Simulation summary

r2SCAN+rVV10 and r2SCAN gives indium(II) telluride [P6̄m2] a highest electromechanical coupling k² in the thickness-shear mode of 0.0 %, a largest thin-film piezoelectric coefficient e31,f of 0.01 C m⁻² and a maximum energy harvesting figure of merit of 0 GPa.
r2SCAN and HSE06 gives Co1 Ge1 Li2 S4 [Pc] a highest electromechanical coupling k² in the thickness-shear mode of 1.3 %, a largest thin-film piezoelectric coefficient e31,f of 0.19 C m⁻² and a maximum energy harvesting figure of merit of 0.56 GPa.